| formula | symmetry | system | functional | share of Br s in the states at a free layer's Fermi level [%] | share of Br p in the states at a free layer's Fermi level [%] | share of Ni s in the states at a free layer's Fermi level [%] | share of Ni d in the states at a free layer's Fermi level [%] | share of Te s in the states at a free layer's Fermi level [%] | share of Te p in the states at a free layer's Fermi level [%] |
|---|---|---|---|---|---|---|---|---|---|
| Ni$_2$Te$_4$Br | #166 | orbitals: Br Ni Te | r²SCAN+rVV10 | 0.00 | 6 | 0.00 | 14 | 2 | 74 |